Computed values

| crystal | symmetry | functional | net magnetic moment μ [μB/atom] |
|---|---|---|---|
| Co₂NiRu₃ | P3̄m1, trigonal | vdW-DF-cx | 0.5 |
| GaMnY | P4/nmm, tetragonal | r2SCAN | 1.0 |
| ordered Cu₂Sn₀.₅Si₀.₅O₄ | F4̄3m, cubic | PBE | 0.3 |
| K₂Mn₂O₆Zn | C222₁, orthorhombic | PBE+U | 0.5 |